DFT results

formula	system	method	remark	shortest bond length Si-Ge [Å]	longest bond length Si-Ge [Å]	bond length Si-O (to the adsorbate) [Å]
bare Si0.5Ge0.5(100) in the p(2×2) buckled-dimer reconstruction	surface Si atom (bonded to 3 Ge, and to O of the adsorbate; 1.6 Å below the adsorbate-free surface's top heavy atom) beside reacted N2O (split into N2 (with no bond to the surface) and O (on Si)), coverage 0.82 × 10¹⁴ cm⁻²	r2SCAN+rVV10	one random arrangement of the alloy; other products may be lower	2.40	2.42	1.68